{"formula": "orthorhombic ZrNbCN", "sg": "Pmm2", "case": "N-site Se (Se_N) (next to 4 Nb and 2 Zr), sublattice concentration 1/8", "xc": "MS-B86bl", "remark": "doubtful: it includes the strain energy of another functional's geometry", "substitution energy [eV]": 2.7}
{"formula": "rhombohedral Ca4IrO6", "sg": "R-3c", "case": "O-site P (P_O), 8.33% P doping", "xc": "BLYP", "computed widest gap near the Fermi level [eV]": 1.022, "computed gap between filled and empty levels [eV]": 0.000}
{"formula": "orthorhombic NbW2", "sg": "Cmmm", "case": "(100) surface, 6.4 Å slab", "xc": "r²SCAN+rVV10", "remark": "doubtful: it includes the strain energy of another functional's geometry", "surface energy [J/m²]": 4.2}
{"formula": "Be12Ti", "sg": "I4/mmm", "xc": "r²SCAN", "density of states within about 0.4 eV of the Fermi level [states/eV per atom]": 0.191}
{"formula": "Nb5CrMn4", "sg": "P4/mmm", "xc": "HSE12", "computed band gap [eV]": 0.0}
{"formula": "Mg3TiRh4", "sg": "R-3m", "case": "(11-20) surface, 10.9 Å film", "xc": "HSE", "density of states within about 0.2 eV of the Fermi level [states/eV per atom]": 0.317}
{"formula": "Ti3Pt5", "sg": "P4/mmm", "case": "(110) surface, 11.7 Å film", "xc": "GGA-PBEsol", "density of states within about 0.2 eV of the Fermi level [states/eV per atom]": 0.673}
{"formula": "Ca2Ag", "sg": "Pnma", "xc": "GGA-PBEsol", "density of states within about 0.4 eV of the Fermi level [states/eV per atom]": 0.822}
{"formula": "full-Heusler Ba2AuSb", "case": "(110) surface, 11.5 Å slab", "xc": "HISS", "computed smallest direct gap [eV]": 1.011}
{"formula": "monoclinic Zr6MoAg", "sg": "C2/m", "case": "Mo-site Re (Re_Mo), sublattice concentration 1/4", "xc": "r²SCAN+SOC", "density of states within about 0.4 eV of the Fermi level [states/eV per atom]": 1.000}
{"formula": "trigonal BaFeO6I", "sg": "P312", "xc": "r²SCAN", "remark": "not the ground state", "computed widest gap near the Fermi level [eV]": 1.204, "computed gap between filled and empty levels [eV]": 1.204}
{"formula": "Ni4CuSe8", "sg": "F-43m", "xc": "r²SCAN", "computed band gap [eV]": 0.0}
{"formula": "Sr4RhAg", "case": "(010) film, about 14 Å thick (on the ordered crystal's own axes), with La for the outermost Sr", "xc": "GGA-PBEsol", "density of states within about 0.2 eV of the Fermi level [states/eV per atom]": 0.864}
{"formula": "Sr4CaO5", "sg": "I4/m", "case": "(001) surface, 7.6 Å film", "xc": "GGA-PBEsol", "surface energy [J/m²]": 0.6}
{"formula": "monoclinic LiH3Se2O6", "sg": "Pc", "case": "neutral O vacancy (V_O) (site 3 of 6), 48 atoms per supercell", "xc": "DFT-LDA", "computed widest gap near the Fermi level [eV]": 3.104, "computed gap between filled and empty levels [eV]": 3.104, "lab value": "undoped LiH3Se2O6 (Pc): optical gap = 4.9 eV (single crystal, 293 K, optical absorption edge)"}
{"formula": "orthorhombic HfCrP", "sg": "Pnma", "xc": "DFT-LDA", "net moment [μB per atom]": 0.3}